Computed values

clean Ru(0001) vs. amorphous TiO2 with 4.1 OH/nm², initial uptake of tricarbonyl(2,3-dimethylbutadiene)ruthenium with no inhibitor, P_prec = 10 Pa by transition-state theory on rev-vdW-DF2//r²SCAN+rVV10 (no better than guessing on published processes) (remark: this method missed its lab check on sticking probabilities; first steps on ideal surfaces, not a film's selectivity; one patch of a glass that a learned potential made; the limits are for a further step that takes 1 s or no time; this approach missed its lab check on selectivity; uptake on Ru(0001) may be too high) -> lower bound on log10 of the ratio of uptake rates, Ru(0001) to TiO2, at 150 °C 5.0, lower bound on log10 of the ratio of uptake rates, Ru(0001) to TiO2, at 250 °C 5.1, lower bound on log10 of the ratio of uptake rates, Ru(0001) to TiO2, at 350 °C 5.2, upper bound of log_10(r_Ru(0001)/r_TiO2), r = uptake rate, at 150 °C 15.0, upper bound of log_10(r_Ru(0001)/r_TiO2), r = uptake rate, at 250 °C 14.7, upper bound of log_10(r_Ru(0001)/r_TiO2), r = uptake rate, at 350 °C 13.2